Crystal & Symmetry & System & Theory & Result \\
\hline
Ba3SrSi8 & P-3m1 & - & HSE06 & density of states within about 0.4 eV of the Fermi level 0.182 states/eV per atom \\
Zn$_2$SiO$_4$ phase II & - & W dopant on a Si site, sublattice concentration 1/4 & PBEsol & substitution energy 5.50 eV \\
YbAl$_3$ & - & (311)-oriented slab, t ≈ 8 Å, outermost Al atoms replaced with Ga & HSE06 & work function 3.40 eV \\
SrTl$_2$O$_2$ & R$\bar{3}$m, No. 166 & - & vdW-DF-cx & volume 20.8 Å³ per atom \\